Computed values

yttrium aluminum sulfide (Y₄AlS₃) (space group I4/mmm) was studied in HSEsol, where its theoretical band gap equals 0.0 eV.
the Nb-Ta-Mo compound Nb₄Ta₃Mo₂ (space group P3̄m1) (at the lattice parameters of Nb₄W₃Mo₂) was studied in r²SCAN+SOC (remark: doubtful), where its density of states within about 0.2 eV of the Fermi level equals 0.962 states/eV per atom.
Within HSE06, Sr₂YBiO₂Te₃ (space group Cm) (under biaxial strain of +2.4% in the (001) plane) is found to have a lattice constant a of 14.67 Å, a lattice constant b of 4.383 Å, a lattice constant c of 9.582 Å, a density of 5.644 g/cm³, a mean distance to the nearest neighbour of 2.500 Å and a shortest distance from Y to its first shell of neighbours of 2.035 Å.
Ga2TeSe4 (space group I4/m) (+1% uniaxial strain along [001]) was studied in SCAN+rVV10, where its hole mass (harmonic mean over directions) equals 0.985 m_e, its energy relative to the unstrained cell equals 0.733 meV/atom and its uniaxial stress, positive in tension equals 0.834 GPa.
Within revM11, lutetium sulfide (LuS₂) (space group C2/m) is found to have a theoretical band gap of 8.0 eV.
Within r2SCAN, Rb₄TeSSe₄ (space group Cm) is found to have a theoretical smallest direct gap of 1.157 eV.
Within PBEsol, hafnium titanium vanadium oxide (HfTi₂VO₈) (space group C222) is found to have a formation energy of -3.1 eV/atom.
AuAg2Te2 (space group C2/m) (-2.4% biaxial strain in the (010) plane) was studied in PBEsol, where its theoretical band gap equals 0.0 eV.
Within r2SCAN, titanium tantalum oxide (TiTaO₄) (space group P2/c) is found to have a density of states within about 0.4 eV of the Fermi level of 0.286 states/eV per atom, a spin polarisation near the Fermi level of 93.57 %, a largest spin moment on one atom of 0.813 μB and an energy relative to the P21/c order of -5.340 meV/atom.
lead tin mercury selenide (PbSnHgSe₃) (space group P2₁/m) was studied in SOGGA, where its theoretical band gap equals 0.2 eV.
HfNb₂Si₂C₅ (space group R3m) was studied in HSE06, where its density of states within about 0.2 eV of the Fermi level equals 0.262 states/eV per atom.
Ni6In (space group R-3) was studied in PET-OMat-S (machine-learned potential), where its volume equals 12 Å³/atom.
ferroelectric LiTaO3 (space group R3c) was studied in PBEsol, where its bulk modulus equals 132 GPa. Measurements on it find a bulk modulus of 126.36 GPa (trigonal, 298 K, Hill average of measured adiabatic single-crystal elastic constants).
Within GAM, Ga2B4N3P3 (space group P3m1) is found to have a volume of 12 Å³/atom.
Within r²SCAN0, BiS2 (space group C2/m) is found to have a theoretical smallest direct gap of 2.752 eV.
Pb₂Zn₂S₃Te (space group Amm2) (at 1 gigapascals) was studied in vdW-DF-cx, where its theoretical band gap equals 0.2 eV.
Within LDA, magnesium cadmium mercury sulfide (MgCd₂HgS₄) (space group I4̄2m) is found to have an electron effective mass of 0.12 m_e.
B2Cl3I3 (space group P-6) (at 1 GPa) was studied in LDA, where its volume equals 28 Å³/atom.
Within LDA, CaAu5Si2 (space group Immm) is found to have a volume of 18 Å³/atom.
the Co-Pd compound CoPd₇ (space group Fm3̄m) was studied in HSE06, where its magnetic moment equals 0.6 μB/atom.
Within PBEsol+DMFT, VGaF3 (space group Pm-3m) (-1% biaxial strain in the (001) plane) is found to have a theoretical band gap of 2.4 eV.
the Ca-Y-Al compound CaY₃Al₈ (space group R3m) was studied in MACE-MPA-0 (machine-learned potential), where its formation energy equals -0.5 eV/atom.
chromium iron gallium nitride (Cr₂FeGaN) (space group P4/mmm) (under biaxial strain of +2.4% in the (001) plane) was studied in PBEsol+DMFT, where its largest lasting moment of a d shell in the paramagnet equals 1.163 μB and its largest instantaneous moment of a d shell equals 2.265 μB.
As₄Te₃ (space group R3̄m) (under biaxial strain of -1.6% in the (0001) plane) was studied in PBEsol (remark: doubtful: it relaxed to a cell whose proportions differ from the given one's by over 8%), where its density of states within about 0.2 eV of the Fermi level equals 0.153 states/eV per atom, its energy relative to the unstrained cell equals 4.299 meV/atom and its mean in-plane stress, positive in tension equals -1.597 GPa.